## amorphous InGaZnO4 (cooled at 3 K/ps), O atom (bonded to 2 Ga and 1 Zn; 3.35 Å from the defect) at interstitial H (charge -1; as a hydroxyl; nearest metals Ga at 2.4 Å, In at 2.5 Å, Zn at 2.6 Å, In at 2.6 Å and Ga at 3.5 Å)
LAK on r2SCAN geometries results
remark: such values missed their lab check; a learned potential made the glass; metals trap two of the electrons, and in HSE06 such forms are almost never as stable as charge +1; includes a lasting rearrangement of the glass
¹⁷O quadrupolar coupling constant C_Q: 3.77 MHz